First-principles data

Within HSE06@PBE, the (010) surface of ferroelectric orthorhombic zirconium dioxide (15.2 Å slab) is found to have an electron affinity χ of 3.01 eV. As measured, ZrO2 (phase not stated) has an electron affinity of 2.4 eV.
Within PBEsol, the (100) surface of ordered PtGe0.5Si0.5 in Pmma, no. 51 (7.3 Å slab) is found to have an average nearest-neighbor distance of 2.462 angstrom, a slab thickness between the outermost nuclei of 5.166 angstrom and a closest atom–atom distance of 2.454 angstrom.
Within HSE06@PBE, a freestanding sheet of TlGeF3 in P2_1/m, no. 11 (1 layer thick) is found to have an ionization energy of 7.12 eV.
Within r2SCAN+rVV10, a neutral As vacancy in SrSn2As2 in R-3m (under +1.6% of biaxial strain in the (0001) plane, 35-atom cell, from the pure elements) (remark: doubtful: it includes the strain energy of another functional's geometry) is found to have an energy of formation of 2.37 eV.
A (11-20) film of GeTe (about 8 Å thick, with Cd for the outermost Ge) was studied in r2SCAN+rVV10, where its ionization energy equals 5.04 eV.
Within r2SCAN+D3(BJ), ordered GeZr0.5Ti0.5O4 in C222, no. 21 is found to have an atomic volume of 11.6 A^3/atom.
The (10-10) surface of NaBaP in P-62m, no. 189 (20.4 Å slab) was studied in PBEsol, where its calculated energy band gap equals 0.60 eV.
A slab model of the (10-10) surface of zinc telluride (ZnTe) (thickness of about 11 Å, with substitution of the outermost Te by S) was studied in PBEsol, where its ionization energy equals 5.42 eV.